Calculated properties

1. cubic UCo (I213): DFT-r2SCAN D_calc 16.09 g/cm^3, E_coh 5.22 eV atom⁻¹, density of states at the Fermi level 0.837 per eV per atom; vs measured: density 15.37 g/cm³ (body-centered cubic)